DFT results

polar Pca2₁ Hf₀.₅Zr₀.₅O₂ containing La on 6.25% of cation sites together with compensating O-site vacancies on 1.56% of O sites, (111) film with εxx = εyy = -3% in the film plane, one Hf₁₅Zr₁₅La₂O₆₃ SQS supercell, homogeneous reversal via space group Pbcm, O atoms traversing the cation planes by DFT-LDA (remark: not checked against measurements) -> energy barrier for polarization reversal 109.5 meV per formula unit, total energy change on polarization reversal with the dopant configuration frozen 14.0 meV per formula unit, spontaneous polarization Ps (half the switched charge along c) 63.5 μC/cm2